{"formula": "lithium scandate", "sg": "I4₁/amd, No. 141", "xc": "DD-r2SCANH", "excess of the least direct gap over the band gap by DD-r2SCANH [eV]": 0.02}
{"formula": "Fe₅CoGa₂", "sg": "P-4m2, No. 115", "xc": "DFT-r2SCAN", "largest atomic moment [μB]": 2.74, "magnetisation [T]": 1.72, "size of the spin polarisation at Fermi level [%]": 48, "lead of parallel spins over the best other order [meV per magnetic atom]": 89}
{"formula": "BaRh₂Ge₂", "sg": "I4/mmm, No. 139", "xc": "DFT-r2SCAN", "bulk modulus [GPa]": 71}
{"formula": "Mg₂ZnTe₃", "sg": "Cc, No. 9", "xc": "derived from AMSET without the carriers' screening of phonons (r2SCAN's bands fitted to HSE06's, with spin-orbit coupling), and from the phonons' Boltzmann equation (r2SCAN+rVV10)", "peak figure of merit with holes at 600 K for the lattice scaled from 300 K": 0.126}
{"formula": "AgGa2AsTe2", "sg": "I-4m2", "xc": "DFT-HSE06", "calculated band gap [eV]": 0.73}
{"formula": "antimony sulfide", "sg": "Pnma, No. 62", "xc": "DFT-r2SCAN", "calculated Kane energy of the transition across the least direct gap [eV]": 0.00}
{"formula": "MgCd₂Te₃", "sg": "Cc, No. 9", "xc": "DD-RSH-CAM with spin-orbit coupling", "calculated band gap [eV]": 2.35}
{"formula": "CsCl-type ScAl (310)", "xc": "r2SCAN+rVV10", "surface energy [J/m2]": 1.71}
{"formula": "Ge₃Te₄", "sg": "P1, No. 1", "xc": "DFT-r2SCAN", "density [g/cm³]": 5.87, "energy above competing phases [meV/atom]": 75, "cohesive energy [eV/atom]": 2.94, "states at Fermi level [per eV per atom]": 0.39}
{"formula": "ZnHPO₄·H₂O", "sg": "P-1, No. 2", "xc": "the Bethe-Salpeter equation for an X-ray absorption spectrum (on r2SCAN's bands)", "remark": "at one of O's 5 sites", "cross-section at the first peak of the O K edge by the Bethe-Salpeter equation [Mb]": 2.47}
{"formula": "KLaTe2", "sg": "R-3m", "xc": "HSEsol", "formation energy [eV/atom]": -1.69}
{"formula": "chromium antimonate (100)", "sg": "I4₁md, No. 109", "xc": "DFT-r2SCAN", "surface energy [J/m2]": 1.39}
{"formula": "CsCl-type PdBe (211)", "xc": "DFT-r2SCAN", "work function [eV]": 4.62}
{"formula": "Zr₄C₃N", "sg": "R-3m, No. 166", "xc": "DFT-r2SCAN", "net magnetic moment [μB/atom]": 0.00}
{"formula": "Hf15SiO32", "sg": "P1", "xc": "DFT-r2SCAN", "density [g/cm³]": 9.74, "energy above competing phases [meV/atom]": 52, "cohesive energy [eV/atom]": 7.69}
{"formula": "defect chalcopyrite zinc gallium telluride", "sg": "I-4, No. 82", "xc": "Boltzmann equation in the hybrid HSE06", "share of the lattice thermal conductivity that is tunnelling between modes at 300 K by the Boltzmann equation in HSE06 [%]": 0.77, "ratio of the best direction's lattice thermal conductivity to the worst's at 300 K by the Boltzmann equation in HSE06": 1.23, "lattice thermal conductivity in its worst direction at 300 K by the Boltzmann equation in HSE06 [W/(m K)]": 4.88, "mean width of the phonons, as a share of their frequency, in HSE06 at 300 K [%]": 0.8, "mean lattice thermal conductivity at 300 K by the Boltzmann equation in HSE06 [W/(m K)]": 5.25}